Ba3SrPo4 (Cmmm) was studied in r²SCAN+rVV10, where its electrons per atom (filled shells, Ba 5p) equals 6.0, its band centre from the valence band top (filled shells, Ba 5p) equals -12.93 eV, its electrons per atom (filled shells, Po 6p) equals 5.4 and its band centre from the valence band top (filled shells, Po 6p) equals -1.12 eV. Ag2CdO4 (I41/amd) was studied in r²SCAN, where its electrons per atom (filled shells, Ag 4d) equals 9.0, its band centre from the valence band top (filled shells, Ag 4d) equals -3.95 eV, its electrons per atom (filled shells, Cd 4d) equals 9.9, its band centre from the valence band top (filled shells, Cd 4d) equals -6.82 eV, its electrons per atom (filled shells, O 2p) equals 5.0 and its band centre from the valence band top (filled shells, O 2p) equals -2.63 eV. Within r²SCAN, LaYPd4Ga2 (P-6m2) is found to have an electrons per atom (filled shells, Pd 4d) of 9.3, a band centre from the Fermi level (filled shells, Pd 4d) of -3.43 eV, an electrons per atom (filled shells, Ga 4s) of 1.2, a band centre from the Fermi level (filled shells, Ga 4s) of -6.80 eV, an electrons per atom (filled shells, Ga 4p) of 2.2 and a band centre from the Fermi level (filled shells, Ga 4p) of -2.90 eV. Within r²SCAN+rVV10, DyHoNBr3 (C2/m) is found to have an electrons per atom (filled shells, Br 4p) of 5.3 and a band centre from the valence band top (filled shells, Br 4p) of -2.65 eV. AgGaAl4 (P2/c) was studied in r²SCAN, where its electrons per atom (filled shells, Ag 4d) equals 9.7, its band centre from the Fermi level (filled shells, Ag 4d) equals -6.03 eV, its electrons per atom (filled shells, Ga 4s) equals 1.2, its band centre from the Fermi level (filled shells, Ga 4s) equals -5.76 eV, its electrons per atom (filled shells, Ga 4p) equals 2.1 and its band centre from the Fermi level (filled shells, Ga 4p) equals -4.59 eV. Cs2KSbBr6 (P21/c) was studied in r²SCAN+rVV10, where its electrons per atom (filled shells, Sb 5p) equals 2.1, its electrons per atom (filled shells, Br 4p) equals 5.6 and its band centre from the valence band top (filled shells, Br 4p) equals -1.62 eV. Within r²SCAN, Pr2Zn6Ge3 (P-62m) is found to have an electrons per atom (filled shells, Ge 4p) of 3.7 and a band centre from the Fermi level (filled shells, Ge 4p) of -3.34 eV. Cu3RuF8 (P21) was studied in r²SCAN+U, where its electrons per atom (filled shells, Cu 3d) equals 9.4, its band centre from the Fermi level (filled shells, Cu 3d) equals -3.55 eV, its electrons per atom (filled shells, Ru 4d) equals 6.0, its band centre from the Fermi level (filled shells, Ru 4d) equals -2.99 eV, its electrons per atom (filled shells, F 2p) equals 5.6 and its band centre from the Fermi level (filled shells, F 2p) equals -6.08 eV. Within r²SCAN, La2Ni3AuSb4 (P-4m2) is found to have an electrons per atom (filled shells, La 5d) of 2.3, a band centre from the Fermi level (filled shells, La 5d) of -2.91 eV, an electrons per atom (filled shells, La 4f) of 0.2, a band centre from the Fermi level (filled shells, La 4f) of -1.74 eV, an electrons per atom (filled shells, Ni 3d) of 9.0 and a band centre from the Fermi level (filled shells, Ni 3d) of -1.92 eV. Y2Au3Ga (Pmm2) was studied in r²SCAN, where its electrons per atom (filled shells, Ga 4p) equals 2.6 and its band centre from the Fermi level (filled shells, Ga 4p) equals -2.64 eV. SrCaZnIn (F-43m) was studied in r²SCAN, where its electrons per atom (filled shells, Zn 3d) equals 10, its band centre from the Fermi level (filled shells, Zn 3d) equals -7.12 eV, its electrons per atom (filled shells, In 5s) equals 1.6, its band centre from the Fermi level (filled shells, In 5s) equals -5.15 eV, its electrons per atom (filled shells, In 5p) equals 3.5 and its band centre from the Fermi level (filled shells, In 5p) equals -1.04 eV. MgRh2ZnGa2 (P-3m1) was studied in r²SCAN, where its electrons per atom (filled shells, Rh 4d) equals 8.6, its band centre from the Fermi level (filled shells, Rh 4d) equals -2.65 eV, its electrons per atom (filled shells, Zn 3d) equals 10, its band centre from the Fermi level (filled shells, Zn 3d) equals -7.76 eV, its electrons per atom (filled shells, Ga 4s) equals 1.2 and its band centre from the Fermi level (filled shells, Ga 4s) equals -7.44 eV.